Relaxed structures from a DFT study of the aqueous cleavage of the Si-O bond of SiF3-OSiH3 (a cluster model of SiO2) by HF; 4 further explicit waters

They can include metastable forms and fragments. Learned potentials proposed many of the starting structures.

The reactants' complex (4 F, 12 H, 5 O and 2 Si atoms, singlet), relaxed in B3LYP-D4 in a continuum of water:
23
pbc="F F F"
F -0.121 -2.302 2.896
Si 0.363 -1.525 1.595
F -0.845 -0.577 1.206
F 1.575 -0.625 2.076
O 0.74 -2.575 0.481
Si 1.386 -3.05 -0.979
F 1.22 0.042 -0.749
O -0.741 0.229 -2.078
O -1.259 2.828 1.281
O 1.364 2.41 0.62
O -2.58 1.496 -0.682
H 2.761 -2.527 -1.1
H 1.397 -4.529 -0.955
H 0.52 -2.562 -2.072
H 0.343 0.122 -1.34
H -1.465 0.706 -1.562
H -1.083 -0.66 -2.269
H -1.421 2.421 2.145
H -0.296 2.676 1.1
H 1.385 1.548 0.152
H 1.939 2.291 1.392
H -2.127 2.003 0.044
H -3.056 2.161 -1.202

The products' complex (4 F, 12 H, 5 O and 2 Si atoms, singlet), relaxed in B3LYP-D4 in a continuum of water:
23
pbc="F F F"
F 1.179 3.79 -0.105
Si 0.597 2.272 -0.118
F 1.157 2.072 -1.718
F 1.595 1.077 0.364
O -0.281 -1.788 -0.57
Si 0.759 -2.805 0.242
F 0.058 2.453 1.478
O -1.11 0.363 2.849
O -1.978 -0.213 0.522
O 0.544 -0.469 -2.706
O -0.975 1.947 -0.591
H 0.14 -3.052 1.563
H 0.913 -4.083 -0.496
H 2.089 -2.169 0.401
H 0.048 -1.305 -1.39
H -0.584 1.135 2.552
H -0.464 -0.273 3.196
H -1.342 -0.901 0.103
H -1.674 -0.082 1.502
H 1.295 -0.891 -3.151
H 0.862 0.42 -2.45
H -1.728 0.655 0.072
H -1.099 1.846 -1.549

An intermediate (4 F, 12 H, 5 O and 2 Si atoms, singlet), relaxed in B3LYP-D4 in a continuum of water:
23
pbc="F F F"
F -0.723 2.091 -2.694
Si 0.006 1.106 -1.619
F 1.259 0.843 -2.724
F 1.098 1.731 -0.561
O -0.353 -0.512 -1.542
Si 0.294 -1.825 -2.342
F -1.224 1.46 -0.503
O -0.913 2.165 2.12
O 2.174 -0.185 1.254
O -0.111 -0.251 2.452
O -1.689 -1.35 0.769
H -0.461 -2.999 -1.847
H 0.107 -1.691 -3.804
H 1.728 -1.986 -2.017
H -1.107 2.077 1.163
H -0.737 -0.761 1.809
H -1.764 2.37 2.54
H 2.08 0.562 0.635
H 2.924 0.045 1.825
H -0.435 0.722 2.419
H 0.817 -0.252 2.022
H -1.654 -2.319 0.736
H -1.318 -1.044 -0.09

The products' complex (4 F, 12 H, 5 O and 2 Si atoms, singlet), relaxed in B3LYP-D4 in a continuum of water:
23
pbc="F F F"
F 0.646 0.247 0.952
Si 1.704 -0.46 -0.14
F 0.478 -0.406 -1.315
F 2.766 -1.054 -1.287
O -2.061 -0.138 -0.428
Si -2.445 0.744 0.928
F 2.871 -0.608 1.048
O 0.536 3.137 -0.744
O -1.328 -2.805 -0.077
O 2.266 1.245 -0.574
O 1.121 -2.159 0.276
H -2.032 0.049 2.17
H -3.921 0.871 0.913
H -1.828 2.092 0.88
H -0.157 3.037 -0.07
H -1.136 -0.093 -0.759
H 1.563 1.988 -0.644
H -1.714 -3.223 0.71
H -1.8 -1.946 -0.178
H 0.063 3.108 -1.591
H 2.851 1.31 -1.348
H 1.429 -2.513 1.127
H 0.13 -2.422 0.154

An intermediate (4 F, 12 H, 5 O and 2 Si atoms, singlet), relaxed in B3LYP-D4 in a continuum of water:
23
pbc="F F F"
F -1.927 2.242 -0.187
Si -1.55 0.74 0.496
F -2.958 0.034 -0.066
F -2.243 1.233 1.952
O -0.602 0.34 -0.93
Si -0.578 1.177 -2.362
F -1.036 -0.7 1.238
O 0.023 -3.137 0.709
O 2.412 0.198 1.052
O 1.242 -1.372 -0.697
O 0.075 1.571 1.185
H 0.062 2.506 -2.223
H 0.242 0.356 -3.287
H -1.936 1.33 -2.934
H 0.929 1.061 1.136
H -0.513 -3.778 0.216
H 1.831 -0.886 -0.042
H 3.17 0.729 0.756
H 2.682 -0.19 1.902
H 0.842 -2.174 -0.199
H 0.449 -0.708 -0.831
H -0.601 -2.445 1.011
H -0.018 1.872 2.104

An intermediate (4 F, 12 H, 5 O and 2 Si atoms, singlet), relaxed in B3LYP-D4 in a continuum of water:
23
pbc="F F F"
F -1.774 -1.927 -1.93
Si -0.475 -1.46 -0.992
F 0.247 -0.602 -2.228
F 0.393 -2.849 -1.324
O 0.945 -0.879 0.117
Si 1.342 -1.48 1.649
F -1.132 -2.119 0.407
O -2.209 0.512 1.896
O -0.293 2.434 -1.359
O 2.061 1.296 -0.511
O -1.355 0.112 -0.55
H 1.411 -2.951 1.581
H 2.668 -0.899 1.95
H 0.353 -1.033 2.652
H 2.697 1.21 -1.238
H -2.425 1.445 2.053
H -1.535 0.297 2.561
H -0.626 3.218 -0.893
H -0.398 2.631 -2.304
H 1.432 -0.006 -0.183
H 1.31 1.825 -0.873
H -0.979 0.975 -0.882
H -1.661 0.249 0.4
